In5Al2GaN8 in Cm / r2SCAN / highest zone-centre vibration of the computed cell: 714.0 cm⁻¹ / energy of mixing from In5Al3N8 and In5Ga3N8 in the Cm structure: 0.759 meV/atom
Ta2CSn in R-3m / r²SCAN+SOC / density of states within about 0.2 eV of the Fermi level: 0.548 states/eV per atom / mean Fermi velocity: 5.224 10⁵ m/s
molybdenum tungsten aluminum nitride MoW2AlN4 in P3m1 / r²SCAN+SOC / theoretical band gap: 0.00 eV
Ga3AlP2As2 in Pmm2 / DD-r²SCANH / theoretical smallest direct gap: 2.254 eV
MoTi2Al intermetallic in Fm-3m, using the MoMn2Al cell parameters / r2SCAN / lowest optical phonon at the zone centre (negative if imaginary): 205.8 cm⁻¹
ytterbium ruthenium phosphide YbRu2P2 in I4/mmm / PET-OMat-S (machine-learned potential) (remark: without LO-TO splitting) / highest zone-center phonon frequency: 449 cm⁻¹
yttrium scandium oxide YScO4 in Cm, under biaxial strain of -1% in the (010) plane / PBEsol / lowest optical phonon at the zone centre (negative if imaginary): 166.2 cm⁻¹ / mean electronic relative permittivity: 4.600 / long-wavelength refractive index (mean over directions): 2.145
sodium gallium germanide NaGaGe in P6_3/mmc / PBEsol / elastic constant C33: 30.35 GPa / elastic constant C44: 10.23 GPa / Poisson's ratio (Hill average): 0.218 / longitudinal speed of sound in a polycrystal: 4.086 km/s / transverse speed of sound in a polycrystal: 2.454 km/s / elastic Debye temperature: 283.4 K